- free pair of neutral lithium and osmium atoms, lowest electronic state found, relative to the separated-atom limit: scalar-relativistic PBE0 (remark: not checked against measurements; lacks spin-orbit coupling, which matters here) pair potential V(r) at r = 0.7 Å 121.5 eV, pair potential V(r) at r = 0.8 Å 73.08 eV, pair potential V(r) at r = 0.9 Å 44.31 eV, pair potential V(r) at r = 1 Å 27.06 eV, pair potential V(r) at r = 1.1 Å 16.78 eV, pair potential V(r) at r = 1.2 Å 10.72 eV
- free pair of neutral strontium and yttrium atoms, lowest electronic state found, relative to the separated-atom limit: scalar-relativistic MP2 (remark: not checked against measurements) pair potential V(r) at r = 1 Å 208.0 eV, pair potential V(r) at r = 1.1 Å 141.3 eV, pair potential V(r) at r = 1.2 Å 96.85 eV, pair potential V(r) at r = 1.3 Å 66.75 eV, pair potential V(r) at r = 1.4 Å 46.47 eV, pair potential V(r) at r = 1.5 Å 32.55 eV
- an isolated pair of neutral N and Ar atoms, lowest electronic state found, relative to the separate atoms: scalar-relativistic r2SCAN (remark: not checked against measurements) pair potential V(r) at r = 0.8 Å 75.05 eV, pair potential V(r) at r = 0.9 Å 43.68 eV, pair potential V(r) at r = 1 Å 25.90 eV, pair potential V(r) at r = 1.1 Å 15.86 eV, pair potential V(r) at r = 1.2 Å 10.17 eV, pair potential V(r) at r = 1.3 Å 6.938 eV
- an isolated pair of neutral Be and Y atoms, lowest electronic state found, relative to the separate atoms: scalar-relativistic Hartree-Fock (remark: not checked against measurements) pair potential V(r) at r = 0.1 Å 10734.8 eV, pair potential V(r) at r = 0.125 Å 7414.7 eV, pair potential V(r) at r = 0.15 Å 5357.8 eV, pair potential V(r) at r = 0.2 Å 3104.2 eV, pair potential V(r) at r = 0.25 Å 2007.1 eV, pair potential V(r) at r = 0.3 Å 1391.0 eV